Calculations on InGaAl3As5 (#160) with GFN1-xTB (tight binding) yield a volume of 23 A^3/atom.